DFT-r2SCAN predicts that Sr2PbTiO6 in P4/mmm has a density of 6.427 g/cm³, a mean distance to the nearest neighbour of 2.149 Å, a lattice constant a of 4.089 Å, a lattice constant c of 8.135 Å and a mean distance from the Pb site to its 6 nearest neighbours of 2.086 Å.
DFT-PBEsol predicts that SiSn in Fm-3m has a density of 5.601 g/cm³, a mean distance to the nearest neighbour of 2.792 Å, a lattice constant a of 5.584 Å and a shortest distance from Sn to another atom of 2.792 Å.
r2SCAN+rVV10 predicts that Re4S2Se3Te3 in P3m1 has a density of 9.303 g/cm³, a mean distance to the nearest neighbour of 2.516 Å, a lattice constant a of 3.339 Å, a lattice constant c of 26.42 Å and a mean distance from the Re site to its first shell of neighbours of 2.530 Å.
DFT-PBE gives rock-salt RbBr in Fm-3m (+1.5% biaxial strain in the (110) plane) a density of 3.120 g/cm³, a mean distance to the nearest neighbour of 3.516 Å, a shortest distance from Br to its first shell of neighbours of 3.516 Å, a longest distance from Br to its first shell of neighbours of 3.562 Å and a strain normal to the (110) plane of -1.163 %. When unstrained RbBr (cubic, Fm-3m) is measured, the density is 3.35 g/cm³ (298 K).
DFT-PBE predicts that Zn6Cu2CO in P4/mmm (remark: doubtful) has a density of 6.459 g/cm³ and a lattice constant c of 8.526 Å.
DFT-PBEsol predicts that body-centered cubic Ag has a density of 10.70 g/cm³, a mean distance to the nearest neighbour of 2.791 Å, a lattice constant a of 3.223 Å and a shortest distance from Ag to another atom of 2.791 Å. Experiment gives Ag (Fm-3m) a density of 10.5 g/cm³ (pure).
DFT-PBE predicts that Nb in Im-3m has a density of 8.530 g/cm³, a mean distance to the nearest neighbour of 2.864 Å, a lattice constant a of 3.307 Å and a mean distance from the Nb site to its 8 nearest neighbours of 2.864 Å. When it is measured, the density is 8.57 g/cm³ (at STP) and a = 3.301 Å (cubic).
rVV10 predicts that CdI2-type ZrTe2 has a density of 6.116 g/cm³, a mean distance to the nearest neighbour of 2.937 Å, a lattice constant a of 4.015 Å, a lattice constant c of 6.736 Å and a mean distance from the Zr site to its 6 nearest neighbours of 2.937 Å. In the lab, it shows a density of 6.38 g/cm³ and a = 3.94 Å (CdI2 type).
DFT-PBEsol gives zinc-blende ZnS in F-43m (+1.5% biaxial strain in the (001) plane) a density of 4.166 g/cm³, a mean distance to the nearest neighbour of 2.328 Å, a shortest distance from S to its first shell of neighbours of 2.328 Å, a longest distance from S to its first shell of neighbours of 2.328 Å and a strain normal to the (001) plane of -1.845 %. Experiment gives unstrained ZnS (sphalerite, F-43m) a density of 4 g/cm³ (298 K).
DFT-PBEsol predicts that Au3Ag3Sn2 in Pmm2 has a density of 13.06 g/cm³, a mean distance to the nearest neighbour of 2.921 Å, a lattice constant a of 4.793 Å, a lattice constant b of 5.922 Å, a lattice constant c of 5.161 Å and a mean distance from the Au site to its 12 nearest neighbours of 2.958 Å.
DFT-PBEsol predicts that IrCoNiSi6 in Imm2 has a density of 6.531 g/cm³, a mean distance to the nearest neighbour of 2.321 Å, a lattice constant a of 3.824 Å, a lattice constant b of 5.527 Å, a lattice constant c of 11.51 Å and a mean distance from the Ir site to its 8 nearest neighbours of 2.441 Å.
DFT-PBE gives PbBPF10 in P-62m a density of 3.930 g/cm³, a mean distance to the nearest neighbour of 1.620 Å, a lattice constant a of 10.30 Å, a lattice constant c of 6.060 Å and a mean distance from the Pb site to its 9 nearest neighbours of 2.642 Å.
DFT-PBE predicts that L10 CoPd (spins antiparallel between neighbouring (110) planes) has a density of 10.35 g/cm³ and a mean distance to the nearest neighbour of 2.641 Å.
DFT-PBE predicts that MgZn2O3 in P3m1 (P3m1-ordered, unlike-pair fraction 17%) has a density of 4.559 g/cm³, a mean distance to the nearest neighbour of 1.998 Å, a lattice constant a of 3.294 Å and a lattice constant c of 15.74 Å.
DFT (LDA) gives VB in Fm-3m (uniaxial strain ε = -0.75% along [110]) a density of 5.513 g/cm³, a mean distance to the nearest neighbour of 2.101 Å, a shortest distance from B to its first shell of neighbours of 2.101 Å, a longest distance from B to its first shell of neighbours of 2.106 Å and a mean transverse strain of 0.208 %. Experiment gives unstrained VB (orthorhombic, Cmcm) a density of 5.6 g/cm³ (theoretical density).
DFT-PBE predicts that ScGaAl2O6 in R3 has a density of 4.451 g/cm³, a mean distance to the nearest neighbour of 1.917 Å, a lattice constant a of 5.001 Å, a lattice constant c of 13.67 Å and a mean distance from the Sc site to its 6 nearest neighbours of 2.129 Å.
DFT-PBEsol predicts that K2CdZnP2 in P-6m2 has a density of 3.438 g/cm³, a mean distance to the nearest neighbour of 2.778 Å, a lattice constant a of 4.217 Å, a lattice constant c of 9.975 Å and a mean distance from the P site to its 3 nearest neighbours of 2.434 Å.
DFT-PBEsol gives YB6 in Pm-3m a density of 3.767 g/cm³, a mean distance to the nearest neighbour of 1.817 Å, a lattice constant a of 4.077 Å and a mean distance from the Y site to its 24 nearest neighbours of 2.995 Å. Experiment gives it a density of 3.72 g/cm³ (cubic, theoretical density) and a = 4.07 Å (D2_1 (CaB6 type)).
rev-vdW-DF2 gives Sn2SSe in Amm2 a density of 5.687 g/cm³, a mean distance to the nearest neighbour of 2.663 Å, a lattice constant a of 4.181 Å, a lattice constant b of 4.181 Å, a lattice constant c of 11.64 Å and a mean distance from the Sn site to its 5 nearest neighbours of 2.905 Å.
PBE+D3(BJ) predicts that SbNbCl8 in C2/m has a density of 3.112 g/cm³, a mean distance to the nearest neighbour of 2.413 Å, a lattice constant a of 11.22 Å, a lattice constant b of 5.073 Å, a lattice constant c of 10.49 Å and a β of the conventional cell of 117.1 °.
DFT-PBEsol predicts that Al2PAs in R3m has a density of 3.064 g/cm³, a mean distance to the nearest neighbour of 2.393 Å, a lattice constant a of 3.942 Å, a lattice constant c of 19.32 Å and a mean distance from the Al site to its 4 nearest neighbours of 2.414 Å.
PBE+D3(BJ) predicts that B1 MgO has a density of 3.593 g/cm³ and a lattice constant a of 4.208 Å. When MgO (Fm-3m) is measured, the density is 3.584 g/cm³ (rock salt, 298 K, X-ray density) and a = 4.216 Å (rock salt, powder, 298 K, X-ray diffraction).
DFT-r2SCAN gives Pb2ZnSe2Te in Immm a density of 7.763 g/cm³, a mean distance to the nearest neighbour of 2.908 Å, a lattice constant a of 4.191 Å, a lattice constant b of 6.071 Å, a lattice constant c of 12.87 Å and a mean distance from the Zn site to its 6 nearest neighbours of 2.844 Å.
DFT-PBEsol predicts that GeZr2TiO8 in C2/m has a density of 5.272 g/cm³, a mean distance to the nearest neighbour of 1.951 Å, a lattice constant a of 9.355 Å, a lattice constant b of 6.199 Å, a lattice constant c of 4.682 Å and a β of the conventional cell of 90.89 °.